Simulation summary

When interstitial Cl in amorphous In-Ga oxide (In:Ga = 1:2) (Fermi level at the conduction band minimum, against ½Cl2) is calculated with HSE06 (remark: a learned potential made the glass; not checked against measurements), the root-mean-square deviation of the formation energy from its site average, charge -1 is 0.16 eV.